Calculated properties

* MgAu₂S₂ in P4₁2₁2, No. 92: PET-MAD, harmonic, on a structure that the potential relaxed and DFT didn't lowest zone-center optical phonon frequency (MLIP, imaginary shown as negative) 19 cm⁻¹, highest zone-centre mode wavenumber from an ML force field neglecting LO/TO splitting 380 cm⁻¹, phonon ω_min over cell-doubling q (ML potential, < 0 if imaginary) 21 cm⁻¹, frequency of the most unstable phonon mode with a machine-learned interatomic potential (negative, or 0 if all modes are stable) 0 cm⁻¹, phonon ω_max (MLIP) 381 cm⁻¹, first moment of the normalised phonon DOS from a machine-learned potential 190 cm⁻¹
* SrTa₃O₄ in C2/m, No. 12: r2SCAN calculated density 9.71 g/cm3, formation energy ΔE_cp relative to the most competing phases 84 meV per atom, cohesive energy 7.12 eV atom⁻¹, density of states at the Fermi energy 0.24 per eV per atom
* Al3C2 in P-3m1: r2SCAN cell volume per atom 11.9 Å^3/atom
* LiBeSc5V2N8 in P2/m: r2SCAN calculated density 4.42 g/cm3, formation energy ΔE_cp relative to the most competing phases 79 meV per atom, cohesive energy 6.00 eV atom⁻¹
* Sr₃CoNbN₄ in P1̄, No. 2: r2SCAN cell volume per atom 18.3 Å^3/atom
* NbVFeAl₅ in I4mm, No. 107: r2SCAN shear elastic modulus 91 GPa, Young's modulus 224 GPa
* AgCuO2 in C2/m: r2SCAN shear elastic modulus 18 GPa, Young's modulus 49 GPa
* MgInZrN₃ in C2/m, No. 12: r2SCAN total magnetic moment per atom 0.00 μ_B/atom
* AuAlWO₆ in C2/m, No. 12: r2SCAN total magnetic moment per atom 0.00 μ_B/atom
* ScAlSiO5 in Pnma: r2SCAN cell volume per atom 12.0 Å^3/atom
* V₉InSn₂ in P4/mmm, No. 123: r2SCAN heat of formation -0.06 eV atom⁻¹
* CdIn₂GeAs₄ in I4̄, No. 82: r²SCAN+rVV10 calculated density 5.59 g/cm3, formation energy ΔE_cp relative to the most competing phases 20 meV per atom, cohesive energy 3.09 eV atom⁻¹, density of states at the Fermi energy 0.00 per eV per atom
* chromium(II) telluride (CrTe) in P4/nmm, No. 129: r²SCAN+rVV10 calculated density 5.17 g/cm3, cohesive energy 3.26 eV atom⁻¹, density of states at the Fermi energy 0.604 per eV per atom
* Sb₂Se₂S in R3̄m, No. 166: r²SCAN+D4 cell volume per atom 26.4 Å^3/atom
* ZnAl₂GeSe₆ in Fdd2, No. 43: r²SCAN+rVV10 total magnetic moment per atom 0.00 μ_B/atom
* Ag2TaNbTe5 in P-1: r²SCAN+rVV10 calculated density 8.08 g/cm3, formation energy ΔE_cp relative to the most competing phases 41 meV per atom, cohesive energy 4.09 eV atom⁻¹, density of states at the Fermi energy 0.27 per eV per atom